Simulation summary

- bare RuAl(110), surface Al atom (bonded to 6 Ru and 3 Al, and to Ru of the adsorbate; 0.1 Å above the adsorbate-free surface's top heavy atom) beside intact adsorbed Ru(EtCp)2, coverage 1.00 per nm²: r2SCAN ΔSCF on r2SCAN+rVV10 geometries (remark: its lab check passed, but had no case like this; partly dissociated, with a bond stretched by over 18%; at best metastable, as a reacted form is lower) ΔEB(Al 2p3/2) relative to the substrate line 0.26 eV, Al 2p3/2 initial-state shift vs. the substrate line 0.41 eV, Al 2p3/2 final-state shift vs. the substrate line -0.15 eV
- bare alpha-Al₂O₃ (0001), surface Al atom (bonded to 3 O, and to F of the adsorbate; 0.3 Å above the adsorbate-free surface's top heavy atom) beside reacted WF6 (split into F4W (on Al and O) and 2 × F (on Al)), coverage 0.73 per nm²: PBEsol ΔSCF on r2SCAN+rVV10 geometries (remark: its lab check passed, but had no case like this; other products may be lower) ΔEB(Al 2p3/2) relative to the substrate line 0.58 eV
- am-SiO₂ with a surface OH concentration of 4.1 per nm², Al atom (in C2H6Al; bonded to 2 C, and to 2 O of the surface) of reacted AlHMe2 (split into C2H6Al (on O) and H (on Si)), coverage 0.69 per nm²: PBEsol ΔSCF on r2SCAN+rVV10 geometries (remark: not checked against measurements; one small patch, and a learned potential made the glass; the surface is metastable, as it has a lower form; other products may be lower) core-level Al 2p3/2 binding-energy shift (relative to Al bonded to H and 2 C in gaseous AlHMe2) -0.77 eV
- clean (110) surface of NiAl, surface Al atom (bonded to 6 Ni and 2 Al, and to Cl of the adsorbate; 0.2 Å above the adsorbate-free surface's top heavy atom; one of 4 alike) beside intact adsorbed MoCl5, coverage 1.08 per nm²: PBEsol ΔSCF on r2SCAN+rVV10 geometries (remark: its lab check passed, but had no case like this; may be in another magnetic state) ΔEB(Al 2p3/2) relative to the substrate line -0.02 eV
- bare AlN(10-10), surface Al atom (bonded to 4 N, and to Mg of the adsorbate; 0.9 Å below the adsorbate-free surface's top heavy atom) beside intact adsorbed MgCp2, coverage 1.08 per nm²: HSE06 ΔSCF on r2SCAN+rVV10 geometries (remark: its lab check passed, but had no case like this; partly dissociated, with a bond stretched by over 18%) ΔEB(Al 2p3/2) relative to the substrate line -0.09 eV
- bare NiSi(010), in the setting Pnma, whose b is the shortest axis, Al atom (in CH3AlCl; bonded to C and Cl, and to Ni and Si of the surface) of reacted AlMe2Cl (split into CH3AlCl (on Ni and Si) and CH3 (on Si)), coverage 0.89 per nm²: r2SCAN ΔSCF on r2SCAN+rVV10 geometries (remark: not checked against measurements; the thin slab distorts; the surface is metastable, as it has a lower form; other products may be lower) Al 2p3/2 XPS chemical shift vs. gas-phase Al(CH3)2Cl (its Al bonded to 2 C and Cl), corrected by adding the work function of the surface without the adsorbate -2.89 eV, initial-state part of the Al 2p3/2 shift (relative to Al bonded to 2 C and Cl in gaseous AlMe2Cl, after adding the adsorbate-free surface's work function) 0.37 eV, final-state (screening) part of the Al 2p3/2 shift (relative to Al bonded to 2 C and Cl in gaseous AlMe2Cl, after adding the adsorbate-free surface's work function) -3.26 eV
- gaseous hydridodimethylaluminium (AlHMe2), Al atom (bonded to H and 2 C), isolated molecule: RPBE ΔSCF on r2SCAN+rVV10 geometries (remark: its lab check passed, but lacked some of these elements) ΔBE(Al 2p3/2) vs. gas-phase AlCl₃ (reference Al bonded to 3 Cl) -2.64 eV
- pristine p(2×2)-reconstructed Si(100) with buckled dimers, Al atom (bonded to H and 2 C, and to 3 Si of the surface) of intact adsorbed AlHMe2, coverage 0.85 per nm²: PBEsol ΔSCF on r2SCAN+rVV10 geometries (remark: not checked against measurements; at best metastable, as a reacted form is lower; less sure, as electrons probably drifted into a level that the hole pulls down) core-level Al 2p3/2 binding-energy shift (relative to Al bonded to H and 2 C in gaseous AlHMe2) -0.36 eV